Simulation summary

Calculations on a substitutional Zn impurity at the Ag site (next to 12 Ag) in Ag<sub>3</sub>Cu<sub>2</sub> [P4/mmm, no. 123] (sublattice concentration 1/24) with PBEsol yield a density of states N(E) averaged over approximately E<sub>F</sub> ± 0.4 eV of 0.280 states/eV per atom.
With r2SCAN, we obtain for a substitutional In impurity at the Ir site in Ca<sub>5</sub>Ir<sub>3</sub>O<sub>12</sub> [P-62m, no. 189] (sublattice concentration 1/6) a unit-cell parameter a of 9.400 Å, a unit cell dimension c of 3.218 Å, an average distance from the impurity site to the 6 nearest atoms of 2.170 Å and a ΔV/V (per-atom volumes) of 1.361 %.
Calculations on CaPb<sub>2</sub>SrTe<sub>4</sub> [P2/m, no. 10] with LDA yield a directionally averaged hole effective mass (harmonic mean) of 0.304 m₀.
With PBEsol+DMFT, we obtain for Pb substituting for Mn in MnCo2Al [Fm-3m] (25% Pb) a max. long-lived d moment (PM state) of 3.407 μB and a largest unscreened (instantaneous) d-shell local moment of 3.594 μB.
With vdW-DF2, we obtain for $\mathrm{Cd_{Tl}}$ (site 1 of 2) in FrTl$_{3}$I$_{4}$ (francium thallium iodide) [Cmmm] (site fraction 1/12) (remark: doubtful: it includes the strain energy of another functional's geometry) a ΔE<sub>sub</sub> of 1.3 eV.
Calculations on Fe2NiTe2 [Ibam] with r2SCAN+D3(BJ) yield a unit-cell parameter a of 6.094 Å, a unit cell dimension b of 14.04 Å, a unit cell dimension c of 4.709 Å, a ρ of 7.018 g/cm^3, a nearest-neighbor distance averaged over all atoms of 2.480 Å and an average interlayer spacing of 7.018 Å.
With HSE12s, we obtain for a 2D sheet of Se<sub>4</sub>SnZr a valence band maximum below the vacuum level of 6.7 eV.
With HSE06, we obtain for a substitutional Te impurity at the Bi site (site 2 of 2) in Bi<sub>2</sub>O<sub>6</sub>PdSr [R3, no. 146] (sublattice concentration 1/8) (remark: doubtful: the cells may differ in a second way, such as a distortion that only some of them made, so their differences needn't come from the stated change) a calculated largest gap near E<sub>F</sub> of 1.240 eV and a calculated E<sub>LUMO</sub> − E<sub>HOMO</sub> of 1.240 eV.
Calculations on Pt substituting for Pd (site 2 of 3) in La2Pd4AuSb3 [C222] (1 in 12) with PBEsol yield a unit-cell parameter a of 6.401 Å, a unit cell dimension b of 6.461 Å, a unit cell dimension c of 10.50 Å, an average distance from the impurity site to the 4 nearest atoms of 2.652 Å and a ΔV/V (per-atom volumes) of 0.057 %.
Calculations on Co<sub>5</sub>FeMn<sub>6</sub> [Immm, no. 71] with PBEsol yield a density of states N(E) averaged over approximately E<sub>F</sub> ± 0.4 eV of 0.955 states/eV per atom, a spin polarization near the Fermi level of 71.98 %, a Hill shear modulus of 110.8 GPa, a VRH-averaged elastic modulus E of 286.1 GPa, a largest on-site spin moment of 2.596 μB and a Poisson's ratio (Hill) of 0.291.
With WC, we obtain for $\mathrm{Pb_{In}}$ in Rb$_{2}$KInF$_{6}$ (rubidium potassium indium fluoride) [I4/m] (site fraction 1/4) a total spin moment per cell of 1 μB and a largest on-site spin moment of 0.164 μB.
Calculations on a substitutional Ga impurity at the Cu site in CuO [P4<sub>2</sub>/mmc, no. 131] (sublattice concentration 1/16) with HSE06 yield a density of states N(E) averaged over approximately E<sub>F</sub> ± 0.4 eV of 0.379 states/eV per atom.
Calculations on AuO [C2/c, no. 15] with AM05 yield a density of states N(E) averaged over approximately E<sub>F</sub> ± 0.4 eV of 0.234 states/eV per atom.
With HSE06, we obtain for GaPd<sub>2</sub>Pt<sub>3</sub>(010) [C2/m, no. 12] (d<sub>slab</sub> = 4.2 Å) a calculated energy band gap of 0.0 eV.
With PBEsol, we obtain for a substitutional Sn impurity at the Ga site (site 3 of 3) in Ga<sub>4</sub>IrPt<sub>3</sub>Sr<sub>2</sub> [C222, no. 21] (sublattice concentration 1/12) a ΔE<sub>sub</sub> of 0.4 eV.
With PBEsol, we obtain for HfSb3 [Cmcm] a density of states N(E) averaged over approximately E<sub>F</sub> ± 0.4 eV of 0.395 states/eV per atom, a Hill shear modulus of 49.02 GPa, a VRH-averaged elastic modulus E of 123.4 GPa, a highest zone-center phonon frequency of the computed cell of 187.5 cm⁻¹, a Poisson's ratio (Hill) of 0.259 and a polycrystalline longitudinal sound velocity of 3.991 km/s.
Calculations on a substitutional S impurity at the Se site (site 4 of 4) in PbSe<sub>2</sub>Sn [P2/m, no. 10] (sublattice concentration 1/16) with LDA yield a ΔE<sub>sub</sub> of -0.2 eV.
Calculations on Hf4SnGe [P4/mcc] with SevenNet-0 (machine-learned potential) yield a Hill shear modulus of 34.81 GPa, a VRH-averaged elastic modulus E of 94.90 GPa, an elastic stiffness coefficient c<sub>11</sub> of 153.3 GPa, an elastic stiffness coefficient c<sub>12</sub> of 102.6 GPa, an elastic stiffness coefficient c<sub>13</sub> of 95.33 GPa and an elastic stiffness coefficient c<sub>33</sub> of 148.6 GPa.
Calculations on Co<sub>4</sub>PdSc<sub>5</sub>(101) [P4/mmm, no. 123] (d<sub>slab</sub> = 9.1 Å) with r2SCAN yield a nearest-neighbor distance averaged over all atoms of 2.576 Å, a geometric slab thickness excluding atomic radii of 8.373 Å and a minimum atomic pair distance r<sub>min</sub> of 2.420 Å.
With r2SCAN, we obtain for Pb substituting for Si in BaSi2 [P4332] (1 in 32) a unit-cell parameter a of 6.774 Å, an average distance from the impurity site to the 3 nearest atoms of 2.728 Å and a ΔV/V (per-atom volumes) of 1.674 %.
Calculations on As<sub>4</sub>BGa<sub>2</sub>In [Cm, no. 8] with PBEsol yield a Hill shear modulus of 41.77 GPa, a VRH-averaged elastic modulus E of 105.5 GPa, a Poisson's ratio (Hill) of 0.263, an empirical Vickers hardness estimate of 6.308 GPa, a polycrystalline longitudinal sound velocity of 4.891 km/s and a v<sub>t</sub> (polycrystal) of 2.774 km/s.
With r2SCAN, we obtain for a substitutional Be impurity at the Ga site in hexagonal GaTe (sublattice concentration 1/16) (remark: doubtful: it includes the strain energy of another functional's geometry) a ΔE<sub>sub</sub> of 0.8 eV.
With HSE06, we obtain for a neutral O monovacancy (site 1 of 4) in CaO<sub>6</sub>PbTi<sub>2</sub> [Amm2, no. 38] (30-atom simulation cell) a calculated largest gap near E<sub>F</sub> of 2.681 eV and a calculated E<sub>LUMO</sub> − E<sub>HOMO</sub> of 0.943 eV.
With SCAN, we obtain for AsBa<sub>2</sub>BiCd(100) [Cmc2<sub>1</sub>, no. 36] (d<sub>slab</sub> = 9.4 Å) a valence band maximum below the vacuum level of 3.4 eV.
With HSE06, we obtain for a neutral Al-on-Ga antisite defect (site 2 of 3) in Al<sub>2</sub>Ga<sub>3</sub>InSb<sub>6</sub> [C2, no. 5] (36-atom simulation cell) a calculated largest gap near E<sub>F</sub> of 1.115 eV and a calculated E<sub>LUMO</sub> − E<sub>HOMO</sub> of 1.115 eV.
With r2SCAN, we obtain for Co substituting for Ir in IrO2 [P42/mnm] (25% Co) a unit-cell parameter a of 4.442 Å, a unit cell dimension c of 3.079 Å, an average distance from the impurity site to the 6 nearest atoms of 1.913 Å and a ΔV/V (per-atom volumes) of -4.586 %.
Calculations on Au<sub>4</sub>Ga<sub>3</sub>Sb<sub>3</sub> [P3m1, no. 156] with HSE06 yield a density of states N(E) averaged over approximately E<sub>F</sub> ± 0.4 eV of 0.298 states/eV per atom.
With BEEF-vdW, we obtain for B<sub>2</sub>CoIrSr(100) [I-4m2, no. 119] (d<sub>slab</sub> = 3.7 Å) (remark: doubtful: it includes the strain energy of another functional's geometry) an E<sub>surf</sub> of 1.8 J/m2.
With HSE12s, we obtain for Au<sub>3</sub>Ca<sub>2</sub>In<sub>2</sub>Pd [P3m1, no. 156] a density of states N(E) averaged over approximately E<sub>F</sub> ± 0.4 eV of 0.380 states/eV per atom.
With r2SCAN, we obtain for TiV<sub>3</sub>(100) [P4/nmm, no. 129] (d<sub>slab</sub> = 6.0 Å) an E<sub>surf</sub> of 2.5 J/m2.
Calculations on the (110) surface of Zr2CrZn [P4/mmm] (11.5 Å film) with BEEF-vdW (remark: doubtful: it includes the strain energy of another functional's geometry) yield an E<sub>surf</sub> of 1.8 J/m2.
Calculations on Pb<sub>4</sub>S<sub>3</sub>Se [Fmm2, no. 42] with rev-vdW-DF2 yield a calculated E<sub>LUMO</sub> − E<sub>HOMO</sub> of 0.197 eV.